## amorphous SiO₂ functionalized with Si-CH₃ at 4.1 groups per nm², etch step (*O)3Si(CH3) + HF(g) → (*O)2SiF(CH3) + *OH (HF breaking the Si-O back bond), at the Si that starts bonded to O at 1.61, O at 1.64, O at 1.66 and C at 1.84 Å, whose 1.66 Å bond breaks, 1.45 nm² cell
r²SCAN+rVV10 results
remark: may include the release of crowding strain; one patch of a glass that a learned potential made; one site of one small amorphous model; charges from the smooth valence density
total Bader charge of the atoms that came from the gas (with the products adsorbed): -0.17 e